{"formula": "ZnGaAlSeTe3", "sg": "P1, triclinic", "xc": "DFT-PBEsol", "directionally averaged hole effective mass (harmonic mean) [m₀]": 0.259, "Hill shear modulus [GPa]": 21.61, "Young's modulus (Voigt–Reuss–Hill average) [GPa]": 53.93, "Voigt-Reuss-Hill Poisson ratio ν_VRH": 0.248, "aggregate compressional wave velocity V_P [km/s]": 3.507}
{"formula": "WVS3Se", "sg": "P3m1, trigonal", "xc": "HSEsol", "largest local magnetic moment (spin contribution) [μB]": 1.099}
{"formula": "inverse spinel Mg2SnO4", "sg": "Imma", "xc": "DFT-r2SCAN", "D_calc [g/cm³]": 4.763, "mean nearest-neighbor separation [Å]": 2.017, "lattice constant a [Å]": 6.040, "cell parameter along the b axis [Å]": 6.218, "lattice parameter c [Å]": 8.589, "shortest Sn nearest-neighbor distance [Å]": 2.034, "experiment": "Mg2SnO4 (spinel, Fd-3m): density 4.864 g/cm³ (X-ray density)"}
{"formula": "MgZn2F6", "sg": "P-31m", "xc": "DFT-r2SCAN", "lattice constant a [Å]": 5.097, "lattice parameter c [Å]": 4.435, "D_calc [g/cm³]": 4.478, "mean nearest-neighbor separation [Å]": 2.019}